Crystal & Space group & Functional & Remark & Result \\
\hline
Fe$_{3}$CoPtNi & P4mm & LDA & - & magnetic moment 1.78 Bohr magnetons per atom \\
Ag2AsOF5 & Imm2 & PBEsol+D3 & doubtful: it includes the strain energy of another functional's geometry & formation enthalpy -1.36 eV atom⁻¹ \\
CsNaMnCl4Br2 & I-4m2 & GGA-PBEsol & - & max. atomic spin moment m$_{s}$ 2.830 μ_B \\
MnSe & P63/mmc & r²SCAN+SOC & not the ground state & magnetic moment 2.23 Bohr magnetons per atom \\